Al₂O₃(0001) (α phase, bare surface), reaction Al(CF3COO)* + CF3COOH(g) → Al(CF3COO)2* + H* (on O) at a top Al atom (originally bonded to 3 O), 1.37 nm² cell by r²SCAN+rVV10 (remark: not checked against measurements; a state may be metastable) → ligand uptake energy (negative = exothermic) -3.15 eV
amorphous HfO₂ with an unpassivated surface, reaction Hf(HCOO)3* + HCOOH(g) → Hf(HCOO)4* + H* (on O) at a top Hf atom (originally bonded to 5 O), 1.19 nm² cell by r²SCAN+rVV10 (remark: not checked against measurements; a state may be metastable; one patch of a glass that a learned potential made) → ligand uptake energy (negative = exothermic) -1.23 eV